We ran r2SCAN ΔSCF on r2SCAN+rVV10 geometries on a surface Zn atom (bonded to 3 O, and to N of the adsorbate; 1.1 Å below the adsorbate-free surface's top heavy atom) beside the adsorbed product of the step O-H* + Hf(NMe2)4 → O-Hf(NMe2)3* + HNMe2 on (0001)-oriented wurtzite-phase ZnO, surface-hydroxylated to 5.6 bridging OH groups/nm² (coverage 0.92 per nm²) (remark: its lab check passed, but had no case like this; the slab has an unscreened polarization field; the slab's own field lowers the top's lines by roughly 0.2 eV against the substrate's; its calibration, in a metal, may not carry over; the product may have lower forms) and found that its Zn 2p3/2 BE (vs. E_vac of the adsorbate-free surface, one-point calibration to experiment) is 1024.24 eV.
We ran r2SCAN ΔSCF on r2SCAN+rVV10 geometries on a surface Zn atom (bonded to 3 O, and to O of the adsorbate; 0.7 Å below the adsorbate-free surface's top heavy atom; one of 3 alike) beside reacted Si(OEt)4 (split into C6H15O3Si (on O and Zn) and C2H5O (on Zn)) on bare a-InGaZnO4 (coverage 0.86 per nm²) (remark: its lab check passed, but had no case like this; one small patch, and a learned potential made the glass; its calibration, in a metal, may not carry over; other products may be lower) and found that its Zn 2p3/2 BE (vs. E_vac of the adsorbate-free surface, one-point calibration to experiment) is 1027.61 eV.